First-principles data

three-step thermal ALD of Ru on the Ru(0001) surface with sequential RuF₅, HI and H₂ exposures, doses: 10 Pa for 2 s then 100 Pa for 10 s then 100 Pa for 10 s, with 5 s purges | a mean-field microkinetic model on r2SCAN+rVV10//rev-vdW-DF2 (worse than guessing on published processes) (remark: this model missed its lab check; self-limited growth) | net Ru gain per ALD cycle at a substrate temperature of 100 °C 1.7 atoms/nm² | net Ru gain per ALD cycle at a substrate temperature of 400 °C 0.77 atoms/nm²
thermal ALD of RuSi on Ru/Si-terminated CsCl-type RuSi(110) from RuCp2, then SiH3CH3, doses: 10 Pa for 2 s then 100 Pa for 10 s, with 5 s purges | a mean-field microkinetic model on r2SCAN+rVV10//rev-vdW-DF2 (worse than guessing on published processes) (remark: this model missed its lab check; growth from the precursor alone may be false; the model has no sink for the precursor's carbon, so any that stays limits growth; no growth of RuSi, with solid C favoured; that may be false, as this functional puts deposition too far uphill) | net Ru gain per ALD cycle at a substrate temperature of 100 °C 0.00 atoms/nm² | net Si gain per ALD cycle at a substrate temperature of 100 °C 0.00 atoms/nm² | net Ru gain per ALD cycle at a substrate temperature of 400 °C 0.00 atoms/nm² | net Si gain per ALD cycle at a substrate temperature of 400 °C 0.00 atoms/nm²